First-principles data

When Y3Fe (Pnma) is calculated with DFT-r2SCAN, the D(EF) is 0.97 per eV per atom.